First-principles data

| crystal | system | functional | remark | CBM depth below vacuum [eV] |
|---|---|---|---|---|
| zirconium disulfide | two-dimensional crystal, in-plane ε$_{xx}$ = ε$_{yy}$ = +2% | PBEsol | - | 5.24 |
| MoS2 | sheet, +3% uniaxial strain along a shortest lattice vector, other dimensions held | HSE06 | - | 4.26 |
| PtTe2 | sheet | PW91 | - | 4.10 |
| tin monoxide | two-dimensional crystal | PBEsol | - | 3.01 |
| Ga3P2N | sheet | PBEsol | - | 3.70 |
| PbBi$_2$Te$_4$ | two-dimensional crystal | HSEsol | - | 4.40 |
| HgSbSeS$_2$ | two-dimensional crystal | PBEsol | - | 4.80 |
| Sn$_2$PtS$_3$Se$_3$ | two-dimensional crystal | PBE0@PBE | doubtful | 4.17 |